Simulation summary

Cu on Hf's site in monoclinic HfO2 (P21/c) (charge -2, spin 1/2, about C1 symmetry, nucleus: O with 4 Hf at 2.12 to 2.25 Å, 4.4 Å from the atom with the most spin) was studied in HSE06, where its smallest-magnitude principal value of the ¹⁷O hyperfine tensor equals -1.45 MHz, its ¹⁷O A-tensor eigenvalue of intermediate magnitude equals -1.47 MHz, its oxygen-17 hyperfine interaction tensor eigenvalue farthest from zero equals -4.08 MHz and its core correction A1c to the ¹⁷O Fermi-contact hyperfine coupling equals 0.60 MHz. Within HSE06, the (H_i–C_O) defect complex in baddeleyite (zirconia) (charge 0, spin 1/2, on the O site with 3 Zr at a mean 2.09 Å, about C1 symmetry, nucleus: O with 3 Zr at 2.06 to 2.16 Å, 2.9 Å from the atom with the most spin) (remark: this charge is never the stable one) is found to have a smallest-magnitude principal value of the ¹⁷O hyperfine tensor of -5.14 MHz, a ¹⁷O A-tensor eigenvalue of intermediate magnitude of -5.28 MHz, an oxygen-17 hyperfine interaction tensor eigenvalue farthest from zero of -18.7 MHz and a core correction A1c to the ¹⁷O Fermi-contact hyperfine coupling of 3.55 MHz. Within HSE06, the (N_O–Ge_In) defect complex in bixbyite indium oxide (charge +3, spin 1/2, on the In site with 6 O at a mean 2.19 Å, about C1 symmetry, nucleus: O with 1 Ge at 1.93 Å and 3 In at 2.19 to 2.28 Å, 2.87 Å from the atom with the most spin) is found to have a smallest-magnitude principal value of the ¹⁷O hyperfine tensor of -3.11 MHz, a ¹⁷O A-tensor eigenvalue of intermediate magnitude of -3.22 MHz, an oxygen-17 hyperfine interaction tensor eigenvalue farthest from zero of -12.5 MHz and a core correction A1c to the ¹⁷O Fermi-contact hyperfine coupling of 2.33 MHz. Within HSE06, the (O_i–O_i) defect complex in α-alumina (charge +1, spin 1/2, about C1 symmetry, nucleus: O with 1 O at 1.39 Å and 2 Al at 1.79 to 1.84 Å, part of the defect, 3.36 Å from the atom with the most spin) is found to have a smallest-magnitude principal value of the ¹⁷O hyperfine tensor of 1.05 MHz, a ¹⁷O A-tensor eigenvalue of intermediate magnitude of 3.42 MHz, an oxygen-17 hyperfine interaction tensor eigenvalue farthest from zero of -5.95 MHz and a core correction A1c to the ¹⁷O Fermi-contact hyperfine coupling of 0.91 MHz.